DFT results

At the PBEsol level, the band of the antisymmetric Mo-F stretch of F bonded to Hf and Mo (one mode per cell) at the reacting site after the step MoF6 → MoF5* + F* on (1̄11)-oriented monoclinic HfO₂ with a bare surface (1.3 nm² cell) (remark: other bonds also changed, which the equation doesn't show; the product may have lower forms) shows an average bond length for the stretching mode of 2.081 angstrom.
According to PBEsol, the band of the O-H stretch of weakly hydrogen-bonded OH bonded to Si (the lower in wavenumber of 2 such; one mode per cell) at the reacting site before the step O-H* + Ir(EtCp)(cod) → O-Ir(cod)* + EtCpH (cod = 1,5-cyclooctadiene) on (101) surface of α-cristobalite SiO₂ with 4.9 Q³ silanols/nm² (1.6 nm² cell) has an average bond length for the stretching mode of 0.984 angstrom.
At the r2SCAN+rVV10 level, the band of the Al-O stretch of OH bonded to two Al (mixed with the bend of OH bonded to two Al; 3 modes per cell) at the reacting site after the step O-H* + MoCl5 → O-MoCl4* + HCl on hydroxyl-terminated α-Al₂O₃(0001) (15.3 μ-OH/nm²) (1.4 nm² cell) (remark: the product may have lower forms) shows an average bond length for the stretching mode of 1.788 angstrom and a Cartesian interatomic force constant along the bond of 13.1 eV/Å².
At the r2SCAN+rVV10 level, the band of the C-H stretch of CH3 bonded to O (the 2nd highest in wavenumber of 3 such; one mode per cell) at the reacting site before the step OMe* + H* → MeOH (earlier: MeOH dissociates at a bond to H) on bare iridium (111) substrate (1.0 nm² cell) shows an average bond length for the stretching mode of 1.109 angstrom and a Cartesian interatomic force constant along the bond of 24.8 eV/Å².
At the r2SCAN+rVV10 level, the band of the symmetric C-H stretch of CH3 bonded to N (6 modes per cell) at the reacting site after the step O-H* + Hf(NMe2)4 → O-Hf(NMe2)3* + HNMe2 on β-Si3N4(0001) with 6.0 OH and 6.0 NH per nm² (1.5 nm² cell) (remark: the product may have lower forms) shows an average bond length for the stretching mode of 1.100 angstrom and a Cartesian interatomic force constant along the bond of 27.8 eV/Å².
According to PBEsol, the band of the Mo-C stretch of C bonded to three Mo, O and W (the lower in wavenumber of 2 such; one mode per cell) at the reacting site after the step W(CO)6 → W(CO)5* + CO* on bare Mo(110) (1.1 nm² cell) (remark: the product may have lower forms) has an average bond length for the stretching mode of 2.256 angstrom.
At the PBEsol level, the band of the Ge-Si stretch of SiH3 bonded to Ge (one mode per cell) at the reacting site after the step SiH4(g) → SiH3* + H* (at two bonded surface atoms (bare Ge and bare Ge)) on otherwise H-covered Si(110) (1.3 nm² cell) (remark: the product may have lower forms) shows an average bond length for the stretching mode of 2.386 angstrom.
At the r2SCAN+rVV10 level, the band of the Si-O stretch of O bonded to two Ga and Si (one mode per cell) at the reacting site after the step SiMe3(NMe2) → SiMe3* + NMe2* on bare β-Ga2O3(010) (1.4 nm² cell) (remark: the product may have lower forms) shows an average bond length for the stretching mode of 1.694 angstrom, a Cartesian interatomic force constant along the bond of 17.4 eV/Å² and a portion of the band attributable to the stated motion of 57 %.
According to r2SCAN+rVV10, the band of the Ru-F stretch of F bonded to Ru and W (mixed with the skeletal bend at W bonded to five F and O; 2 modes per cell) at the reacting site after the step WF6 → WF5* + F* on Ru(0001) + 1/4 ML O (hcp hollows, 2×2) (1.0 nm² cell) (remark: the product may have lower forms) has an average bond length for the stretching mode of 2.221 angstrom, a Cartesian interatomic force constant along the bond of 2.4 eV/Å² and a portion of the band attributable to the stated motion of 56 %.
According to r2SCAN+rVV10, the band of the Zn-S stretch of SH bonded to Zn (one mode per cell) at the reacting site before the step S-H* + MoO2Cl2 → S-MoO2Cl* + HCl on zinc-blende ZnS(110), with one H2S for each top Zn, a third of them split into SH and H (1.2 nm² cell) has an average bond length for the stretching mode of 2.280 angstrom and a Cartesian interatomic force constant along the bond of 6.3 eV/Å².
At the rev-vdW-DF2 level, the band of the Mo-Cl stretch of Cl bonded to Mo (mixed with the skeletal bend at Mo bonded to Cl, two O and S; one mode per cell) at the reacting site after the step S-H* + MoO2Cl2 → S-MoO2Cl* + HCl on SH/H-terminated Ge(100)-(2×1) (one of each per dimer, all SH on the same side of the dimer row) (1.3 nm² cell) (remark: the product may have lower forms) shows an average bond length for the stretching mode of 2.286 angstrom.
At the r2SCAN+rVV10 level, the band of the Mo-O stretch of O bonded to Cu and Mo (one mode per cell) at the reacting site after the step MoO2Cl2 → MoO2Cl* + Cl* on bare Cu(100) (1.0 nm² cell) (remark: the product may have lower forms) shows an average bond length for the stretching mode of 1.739 angstrom and a Cartesian interatomic force constant along the bond of 34.7 eV/Å².
According to r2SCAN+rVV10, the band of the O-H stretch of OH bonded to Ga (one mode per cell) at the reacting site after the step O-H* + AlMe3 → O-AlMe2* + CH4 on amorphous InGaZnO₄ slab bearing 6.9 OH per square nanometer of surface (1.2 nm² cell) (remark: one small patch, and a learned potential made the glass; the product may have lower forms) has an average bond length for the stretching mode of 0.962 angstrom and a Cartesian interatomic force constant along the bond of 49.9 eV/Å².